Within GGA-PBEsol, asymmetric Σ17 GB (1 -5 5)∥(-7 -1 1) in bcc Mo, θ = 61.9°, with O on an interstitial site (site ranked 19 of 60 from the most stable by a learned potential, 0.71 solute atoms per nm²) (remark: not checked against measurements) is found to have a segregation energy, E_seg = E(segregated) − E(most stable site in bulk Mo) of -1.74 eV.